DFT results

Compound  System  Functional  Smallest distance between an tungsten atom and any copper atom [Å]  net atomic charge of the W solute from Bader analysis [e]  Normal expansion relative to the clean grain boundary [Å]
W at the Σ7(321)[-111] symmetric tilt GB in fcc Cu  substituting for Cu, 4.18 solute atoms per nm²  r²SCAN  2.56  0.66  0.00